First-principles data

Formula, Symmetry, Case, Theory, Remark, Result
diamond cubic Si, Fd-3m, "C on Si's site next to interstitial Cr, net spin 5 μB at charge +1 and 4 μB at charge 0, in a metastable form at charge 0", r2SCAN meta-GGA, the pair isn't bound at some charges, configuration coordinate displacement ΔQ for the +1/0 transition 1.11 amu^½ Å; maximum atomic displacement between charge states +1 and 0 0.10 angstrom
CH3 adsorbed on Si-terminated C54-TiSi2(111) precovered with 3.7 N(CH3)2 per nm², -, 1.36 nm² cell, RPBE//rev-vdW-DF2, the same calculation in rev-vdW-DF2 missed its lab check on clean surfaces, "energy of adsorption (negative = exothermic) -1.37 eV; E_ads − E_ads(clean surface), positive if weaker 0.35 eV"
C replacing Si at the Σ = 9 (221)[1-10] symmetrical tilt grain boundary in C1 (fluorite) CoSi2, -, number of solute atoms per unit GB area = 0.79 nm⁻², r²SCAN + Landauer transport, this method missed its lab check on pure metals' clean boundaries; may not be converged, change in specific resistance relative to the clean grain boundary 0.39 fΩ m²; RA 2.38 fΩ m²; mean electron reflectance 65.9 %; Landauer–Büttiker conductance per unit area 0.2773 ×10¹⁵ S/m²
elementary step Al(N(CH3)2)3* + CoCl2* → Al(N(CH3)2)3Cl* + CoCl* on CoAl(110) with mixed Al/Co termination, -, -, RPBE//rev-vdW-DF2, "the program warned about an electronic state; the barrier may be far too high, as the path may not begin at the reactant's lowest pose", ΔE‡ from the separately adsorbed reactants 0.72 eV
β-Si3N4 (0001) covered by 6.0 F and 6.0 NH per square nanometre, -, "Hf atom (bonded to 4 F, and to F of the surface) of intact adsorbed HfF4, coverage = 0.67/nm2", r²SCAN on r²SCAN+rVV10 geometries, -, "Bader charge on Hf in the ground state 2.73 e; QTAIM charge of Hf in the presence of the core hole, including the hole's charge 3.00 e; Bader electrons gained by the adsorbate upon core-hole creation (overestimates the charge transfer) 0.08"
an O vacancy near the interface of amorphous ZrO2 on amorphous SiO2, -, 0.3 Å into the amorphous ZrO2 from interface 1, r2SCAN meta-GGA, one site in one model; a lower structure may be missing; the same calculation in HSE06 missed its lab check, (+2/0) charge transition level above the VBM of amorphous ZrO2 2.54 eV
adsorbed SF6 on fluorinated bixbyite-phase In2O3(111) with a bridging F density of 3.4 nm⁻², -, molecularly adsorbed at 0.56 per nm², r²SCAN+rVV10, -, E_def(surface) 0.00 eV; adsorbate distortion energy 0.02 eV; adsorbate-surface interaction energy E_int at the adsorbed geometry -0.49 eV; E_c^nl contribution to E_ads -0.28 eV
amorphous In-Ga-Zn-O (In:Ga:Zn = 3:1:2), -, "O atom (bonded to 2 In and 2 Zn; 3.16 Å from the defect) at interstitial H (charge +1; as a hydroxyl; nearest metals Zn at 2.5 Å, In at 2.5 Å, In at 2.8 Å, In at 2.9 Å and Ga at 2.9 Å)", LAK on r²SCAN geometries, such values missed their lab check; a learned potential made the glass, oxygen-17 quadrupolar coupling C_Q -2.74 MHz
4H-SiC(0001):OH (1 OH per top Si), -, "band of the Si-O stretch of OH bonded to Si (the higher in wavenumber of 2 such; one mode per cell) at the reacting site before the step O-H* + HfCl4 → O-HfCl3* + HCl, 1.0 nm² supercell", rev-vdW-DF2, not checked against measurements; an idealized termination, infrared intensity per cell for polarization perpendicular to the surface 320 km/mol
a free-standing (101) film of 8 cation layers cut from polar orthorhombic (Pca21) HfO2, -, "polar axis c, with 2 × (F⁻ added on the positive face and O replaced by F on the negative face) per 36 Å² cell", HSE06 on r²SCAN+rVV10 geometries, not checked against measurements; includes the effect of the field from its faces' net charge; the bare film is only metastable; it may have no barrier to the lower form; only metastable, per-pair energy of placing charges on the bare film's surfaces by reaction with HF and elimination of H2O (negative means energetically favourable) -2.652 eV
the gas-phase dissociation SeH(NiPr2) → SeH + NiPr2, -, -, B2GP-PLYP-D3(BJ)//ωB97X-D3(BJ), not checked against measurements, bond dissociation energy at 0 K 1.92 eV
gaseous In(CH2tBu)Cl2, -, name: dichloro(neopentyl)indium, binary-encounter-Bethe (BEB) theory on G0W0 levels//ωB97X-D3(BJ), not checked against measurements, "σ_ion (total, electron impact, 100 eV) 24.4 Å²; σ_ion (total, electron impact, 200 eV) 19.3 Å²; σ_ion (total, electron impact, 500 eV) 11.4 Å²; σ_ion (total, electron impact, 1000 eV) 6.91 Å²"
P-site-doped GaP (F-43m) with 7.7×10²⁰ Se atoms per cm³ (3.12% of that sublattice), -, "non-SOC calculation, ordered array of neutral impurities, host at its undoped r2SCAN lattice constants", TASK on r²SCAN geometries, the same calculation in HSE06 missed its lab check, "calculated ΔE_g (undoped host, same electron density, jellium background) -0.023 eV"
Al(N(CH3)2)(iPr-amd) adsorbed on Al/Cu-terminated η2-CuAl(001) (axes b < c < a), -, "iPr-amd: N,N'-diisopropylacetamidinate", rev-vdW-DF2, -, longest C–N bond in the adsorbed species 1.48 angstrom
diffusion of the Si vacancy along the (103)[010] symmetric tilt grain boundary in C11b WSi2, -, -, DFT (PBEsol), not checked against measurements, "migration barrier in the easiest direction minus the bulk's, plus the segregation energy -0.73 eV"
amorphous In-Ga mixed oxide with a molar In-to-Ga ratio of 1:1, -, "O atom (bonded to 3 Ga; 2.84 Å from the defect) at an O vacancy (charge 0; the missing O was bonded to 1 In and 2 Ga; nearest metals In at 1.3 Å, Ga at 1.6 Å, In at 3.5 Å, Ga at 3.5 Å and Ga at 3.5 Å)", r2SCAN meta-GGA, not checked against measurements; a learned potential made the glass; includes a lasting rearrangement of the glass; with the core hole its sign may differ, "O 1s binding energy shift in the initial-state approximation, relative to the O mean in the pristine film 0.80 eV; O 1s BE shift (initial state only, same atom, defective minus pristine) -0.18 eV"
(101) surface of α-cristobalite SiO2 with 4.9 Q³ silanols per nm², -, "reaction O-SiCl3* + OH → O-SiCl2(OH)* + Cl (ligand's substitution by a radical; following O-H* + SiCl4 → O-SiCl3* + HCl; the grafted Si is bonded to one O of the surface), 1.63 nm² surface cell", r²SCAN+rVV10, -, Si–O interatomic distance for the new bond in the product structure 1.63 angstrom
Al-substituting Sn at the [001] symmetric tilt Σ5 (310) grain boundary in CsCl-type IrAl, -, "solute on the Al site 1.3 Å away from the interface plane, boundary area of 0.85 nm² per solute atom", r2SCAN meta-GGA, not checked against measurements, E_seg relative to a substitutional site in bulk IrAl (negative if bound) -1.48 eV
hydrogen interstitial defect in amorphous In-Ga-Mg oxide of metal composition In:Ga:Mg = 1:1:1, -, "mean over sites, E_F = E_CBM, vs. ½H2", DD-PBE0, a learned potential made the glass; not checked against measurements, "defect formation energy, q = +1 0.21 eV; ΔE_f for q = -1, considering only hydridic H for q = -1 0.30 eV"
"dissociative ionization of isolated Pd(NH2)(2,4-pentanedionate) by electron impact, forming the Pd(NH2)⁺ ion, a neutral 2,4-pentanedionate fragment and 2 electrons", -, acac: acetylacetonato, B2GP-PLYP-D3(BJ)//ωB97X-D3(BJ), not checked against measurements, reaction threshold energy from thermochemistry at 0 K 10.90 eV
AlCl3* + NiCl2* → AlCl4* + NiCl* on NiAl(100) (Al termination), -, -, r²SCAN+rVV10//rev-vdW-DF2, "the same calculation in rev-vdW-DF2 missed its lab check; close to its periodic image, so may depend on the cell's size", ΔE‡ from the separately adsorbed reactants 0.85 eV
gaseous AsF, -, name: arsenic monofluoride, binary-encounter-Bethe (BEB) theory on Hartree-Fock orbitals with an ωB97M-V threshold, this method missed its lab check, maximum total electron-impact ionization cross section 4.58 Å²
Si-site-doped SiGe (F-43m) with 3.7×10²⁰ V atoms per cm³ (1.56% of that sublattice), -, "ordered alloy, periodic dopants in charge state q = 0, undoped lattice parameters from r2SCAN, w/o SOC", r2SCAN meta-GGA, not checked against measurements, "doping-induced valence band edge shift (aligned at the host cores) -0.026 eV; valence-band-edge spectral weight after doping 93 %; projection of the VBM state onto V 6.2 %; valence-band-edge spin splitting ΔE_v (minority − majority) 0.067 eV; conduction-band shift ΔE_c relative to the undoped crystal, aligned at the host cores 0.027 eV; spectral weight retained by the conduction band edge 91 %"
"aqueous Ge(OH)F2-SiH3 + F⁻ reaction (Ge–Si cleavage, SiGe cluster model)", -, "explicit solvation by 3 further H2O, 1 mol dm⁻³ etchant, by an associative mechanism", PBE0-D3(BJ)/SMD//B3LYP-D4, "this method missed its lab check; no saddle was found, so a constrained structure stands in for it", ΔG of TS1 for Ge-F bond formation at 25 °C with respect to the separate reactants 22.9 kJ/mol